First-principles data

## a-InGaZnO4 at a low density of 5.24 g/cm³, Ga atom (bonded to 4 O at 1.77 to 1.94 Å), defect-free, melt-quenched sample 7
HSE06 on r²SCAN geometries results
remark: such values missed their lab check; a learned potential made the glass
⁷¹Ga quadrupolar coupling constant C_Q: -29.1 MHz